Computed values

Formula; Space group; Case; Functional; Density of states within about 0.4 eV of the Fermi level [states/eV per atom]
NbTiGeSi₃; C222; constrained to the TiZrGeSi₃ lattice; PBEsol; 0.322